First-principles data

Q: What does LDA give for NbMo4 [Fmmm]?
A: The D(E) averaged from about 0.2 eV below to about 0.2 eV above E_F is 0.565 states/eV per atom.

Q: What does MACE-MPA-0 (machine-learned potential) give for RbLi2SbBr6 [R-3, No. 148]?
A: The lowest ω_opt(Γ) (< 0 if imaginary) is 39.18 1/cm.

Task: estimate the HSE06 result for a Pb2CdSeTe2(100) slab [Imm2, No. 44] (slab thickness = 8.7 Å).
Answer: ionization potential 4.96 eV

Task: estimate the HISS result for TaNb5 [F-43m, No. 216].
Answer: calculated E_gap 0.00 eV

Q: What does TM give for a LaHfRh2(110) slab [P4/mmm, No. 123] (slab thickness = 4.6 Å) (remark: doubtful)?
A: The D(E) averaged from about 0.2 eV below to about 0.2 eV above E_F is 0.703 states/eV per atom.

Task: estimate the GAM result for Fe5Pt4Ni [Pmmm].
Answer: total magnetic moment per atom 1.75 Bohr magnetons per atom

Q: What does HSE06+D3(BJ) give for an isolated sheet of NbFeSe2 [P2_1/c, No. 14] (thickness of 2 layers)?
A: The total magnetic moment per atom is 0.49 Bohr magnetons per atom.

Task: estimate the SCAN result for Fe5Al8 [I-43m, No. 217] (remark: doubtful: it includes the strain energy of another functional's geometry).
Answer: formation energy -0.30 eV per atom

Q: What does r2SCAN+SOC give for a neutral Mo vacancy in Be12Mo [I4/mmm] (52-atom cell, Mo-rich) (remark: doubtful: it includes the strain energy of another functional's geometry)?
A: The formation enthalpy is 3.59 eV.

Task: estimate the r2SCAN result for neutral antisite Rh on the Sc sublattice in LaScRhSi2 [I-4m2, No. 119] (25-atom cell, chemical potentials of the pure elements).
Answer: formation enthalpy -0.44 eV

Task: estimate the PET-MAD-S 1.6 (machine-learned potential) result for the (11-20) surface of CsBr3 [R-3m] (16.0 Å film).
Answer: surface energy 0.09 J m⁻²

Q: What does r2SCAN give for a neutral Hf vacancy defect in Ba3ScHf2O9 [P-3m1, No. 164] (30-atom host supercell)?
A: The mean radial displacement of the defect's first coordination shell (positive outward) is 0.136 Å and the max. displacement of host atoms is 0.225 Å.

Task: estimate the HSE06 result for a trirutile nickel tantalate(100) slab (slab thickness = 4.7 Å).
Answer: calculated E_gap 4.26 eV

Task: estimate the HSE06+D3(BJ) result for V2Pt3S3Se7 [Cm, No. 8].
Answer: maximum spin magnetic moment on a single atom 1.261 μB

Q: What does LAK give for PtPdNi2Si2Ge2 [Pm, No. 6] (remark: doubtful: it includes the strain energy of another functional's geometry)?
A: The ΔH_mix relative to PtPdNi2Ge4 (Pm) and PtPdNi2Si4 (Pm) is 13.91 meV per atom.

Task: estimate the r2SCAN+SOC result for a neutral Zr vacancy defect (14-fold site) in ScZr4N [P-1, No. 2] (36-atom host supercell).
Answer: D(E) averaged from about 0.4 eV below to about 0.4 eV above E_F 0.939 states/eV per atom

Task: estimate the PBEsol result for InAu7Ge2 [I4/mmm].
Answer: lowest ω_opt(Γ) (< 0 if imaginary) 23.02 1/cm

Q: What does r2SCAN+rVV10 give for a sheet of Zr2VTe6 [C2/m] (2 layers)?
A: The total magnetic moment per atom is 0.18 Bohr magnetons per atom.

Task: estimate the MACE-MPA-0 (machine-learned potential) result for CrNi5Zn4 [P4/mmm, No. 123].
Answer: incompressibility 153 GPa

Task: estimate the r2SCAN result for an Y3C2(11-20) slab [R-3m, No. 166] (slab thickness = 7.2 Å).
Answer: vacuum work function 2.41 eV

Task: estimate the r2SCAN result for Cu2CdGeSe2Te2 [Fmm2, No. 42].
Answer: D(E) averaged from about 0.4 eV below to about 0.4 eV above E_F 0.102 states/eV per atom

Q: What does r2SCAN give for TaNiP [Pnma, No. 62]?
A: The D(E) averaged from about 0.4 eV below to about 0.4 eV above E_F is 0.304 states/eV per atom.

Q: What does HISS give for a Fe-on-Cr substitution in La2Cr2C3 [C2/m, No. 12] (1 out of 8)?
A: The D(E) averaged from about 0.4 eV below to about 0.4 eV above E_F is 0.381 states/eV per atom.

Q: What does HSE06 give for a Cd-on-Gd substitution (site 2 of 2) in Gd2O3 (gadolinium(III) oxide) [Ia-3, No. 206] (1 out of 16)?
A: The ΔE_sub is 8.55 eV.